[HSE06-D3(BJ)//r²SCAN+rVV10] Si(100)-2×1 with the dangling bond of every dimer atom saturated by one H, etch step (*O)(*Si)(*SiH)SiH + F2(g) → (*O)(*SiH)SiHF + *SiF (F2 breaking the Si-Si back bond; O inserted in one of its back bonds), cell area 1.18 nm² (remark: its k-points omit Γ, so the gap may be too wide): computed band gap of the thin slab before the reaction step, including surface states = 2.29 eV, highest occupied level of the slab relative to the vacuum level before reaction = -5.59 eV, E_LUMO (slab, before reaction, vs. vacuum) = -3.31 eV, computed electronic gap of the thin product slab (surface states included, no gas-phase products present) = 2.29 eV, highest occupied eigenvalue of the reacted slab, referenced to the vacuum level, with no gas-phase products present = -5.73 eV, lowest unoccupied energy level of the slab relative to vacuum after the reaction step and removal of any gaseous product = -3.44 eV
[r²SCAN+rVV10] a-SiO2 surface at a coverage of 4.1 Si-CH3 nm⁻², etch step (*O)3Si(CH3) + HF(g) + H2O(g) → (*O)2SiF(CH3) + *OH + H2O(g) (HF breaking the Si-O back bond, with H2O as the proton's relay), initial coordination shell of the reacting Si: 3 O at 1.61, 1.64 and 1.66 Å plus 1 C at 1.84 Å, scissile bond 1.66 Å, supercell area 1.45 nm² (remark: one patch of a glass that a learned potential made; one site of one small amorphous model): computed band gap of the thin slab before the reaction step, including surface states = 6.14 eV, computed thin-slab energy gap at the reaction saddle point, taking surface states into account = 5.63 eV
[HSE06-D3(BJ)//r²SCAN+rVV10] (0001) surface of β-Si3N4 terminated by NH2 (6.0 nm⁻²) and NH (6.0 nm⁻²), etch step (*N)2(*NH)GeF + HF(g) + H2O(g) → (*N)2GeF2···*NH2 + H2O(g) (HF adding across the Ge-N back bond (to *NH), with H2O as the proton's relay; Ge in place of the reacting Si atom), cell area 1.50 nm²: computed band gap of the thin slab before the reaction step, including surface states = 4.38 eV, highest occupied level of the slab relative to the vacuum level before reaction = -5.09 eV, E_LUMO (slab, before reaction, vs. vacuum) = -0.70 eV, computed thin-slab energy gap at the reaction saddle point, taking surface states into account = 4.83 eV, computed electronic gap of the thin product slab (surface states included, no gas-phase products present) = 4.40 eV, highest occupied eigenvalue of the reacted slab, referenced to the vacuum level, with no gas-phase products present = -5.22 eV
[HSE06-D3(BJ)//r²SCAN+rVV10] H/Si(001)-(2×1) surface subjected to −3.0% in-plane biaxial strain, neutral Sn atom on Si's site, cell area 2.22 nm² (remark: its k-points omit Γ, so the gap may be too wide): computed gap of the thin slab with its surface states (with Sn in the third atomic layer (between the dimer rows)) = 1.54 eV, highest occupied level of the slab (with Sn in the third atomic layer (between the dimer rows), relative to vacuum) = -5.09 eV, lowest unoccupied level of the slab (with Sn in the third atomic layer (between the dimer rows), relative to vacuum) = -3.55 eV, computed gap of the thin slab with its surface states (with Sn in the third atomic layer (under a dimer row)) = 1.54 eV, highest occupied level of the slab (with Sn in the third atomic layer (under a dimer row), relative to vacuum) = -5.12 eV, lowest unoccupied level of the slab (with Sn in the third atomic layer (under a dimer row), relative to vacuum) = -3.58 eV
[HSE06-D3(BJ)//r²SCAN+rVV10] Si0.5Ge0.5(100)-(2×1), with one F on each dimer atom, etch step (*Si)SiF3 + HF(g) → *SiH + SiF4(g) (HF breaking the last Si-Si back bond; once the site has reacted with 2 F2), at the Si that starts bonded to F at 1.56, F at 1.58, F at 1.59 and Si at 2.34 Å, whose 2.34 Å bond breaks, 1.22 nm² cell (remark: its k-points omit Γ, so the gap may be too wide; may include the relief of strain in an etched pit; one random arrangement of the alloy; other bonds change too): computed electronic gap of the thin product slab (surface states included, no gas-phase products present) = 2.06 eV, highest occupied eigenvalue of the reacted slab, referenced to the vacuum level, with no gas-phase products present = -7.41 eV, lowest unoccupied energy level of the slab relative to vacuum after the reaction step and removal of any gaseous product = -5.35 eV
[HSE06-D3(BJ)//r²SCAN+rVV10] fluorinated β-Ga2O3(010), with 2.9 terminal F and 8.7 bridging F per nm², etch step *GaF2 + HCl(g) → *GaF2-Cl + H (on 1 F) (HCl splitting its H-Cl bond), at a site with one Ga that starts bonded to F at 1.75, F at 1.99, O at 1.87, O at 1.87 and O at 2.05 Å, 1.37 nm² cell (remark: the path only exchanges a proton, and ends with the molecule whole; the surface is metastable, as it has a lower form): computed thin-slab energy gap at the reaction saddle point, taking surface states into account = 4.36 eV, computed electronic band gap of the product-adsorbed thin slab, with surface states included = 3.95 eV